DFT results

| Compound | Space group | System | Theory | Largest moment of an atom by PBEsol+U+V [μB] |
|---|---|---|---|---|
| YFe2AsF4 | C2/m | element: Fe | PBEsol+U+V (U and V by linear response) | 3.18 |
| MnS2O7 | C2 | - | PBEsol+U+V (U and V by linear response) | 4.29 |
| lithium rhodium oxide (Li4RhO4) | P42/mcm | element: Rh | PBEsol+U+V (U and V by linear response) | 1.39 |
| calcium manganese oxide (Ca2Mn3O8) | C2/m | element: Mn | PBEsol+U+V (U and V by linear response) | 2.81 |
| LiFeAlF6 | C2 | - | PBEsol+U+V (U and V by linear response) | 3.50 |
| copper nickel oxide (CuNi4O5) | C2/m | element: Ni | PBEsol+U+V (U and V by linear response) | 1.66 |
| cobalt blue (CoAl2O4) | - | element: Co | PBEsol+U+V (U and V by linear response) | 2.50 |
| ferric fluoride | R32 | element: Fe | PBEsol+U+V (U and V by linear response) | 3.97 |
| manganese indium oxide (Mn2InO4) | Imma | element: Mn | PBEsol+U+V (U and V by linear response) | 4.00 |
| lithium manganese copper arsenide (Li2Mn3CuAs3) | Pmmn | element: Mn | PBEsol+U+V (U and V by linear response) | 4.30 |
| 2H-BaNiO3 | P63/mmc | element: Ni | PBEsol+U+V (U and V by linear response) | 0.00 |
| cesium cobalt sulfide (Cs3CoS3) | Cmcm | element: Co | PBEsol+U+V (U and V by linear response) | 2.54 |
| dolomite-type CaFe(CO3)2 | - | - | PBEsol+U+V (U and V by linear response) | 3.46 |
| FeCl3 | R-3c | element: Fe | PBEsol+U+V (U and V by linear response) | 3.96 |
| Ni2P2O7 | P-31m | element: Ni | PBEsol+U+V (U and V by linear response) | 1.73 |
| platinum vanadium oxide (PtVO4) | I41md | element: V | PBEsol+U+V (U and V by linear response) | 0.87 |
| molybdenum(III) bromide | P63/mcm | element: Mo | PBEsol+U+V (U and V by linear response) | 2.22 |
| barium cobalt tungsten oxide (Ba2CoWO6) | Fm-3m | - | PBEsol+U+V (U and V by linear response) | 2.65 |
| lanthanum zinc nickel oxide (La2ZnNiO5) | Ima2 | element: Ni | PBEsol+U+V (U and V by linear response) | 1.64 |
| aluminum chromium oxide (Al3CrO6) | R3 | - | PBEsol+U+V (U and V by linear response) | 2.47 |
| manganese copper phosphide (MnCuP) | P42/mmc | element: Mn | PBEsol+U+V (U and V by linear response) | 4.02 |